Simulation summary

Within HSE06+D3(BJ), Bi4TeSe5 (space group Cm, No. 8) is found to have a computed band gap of 0.4 eV.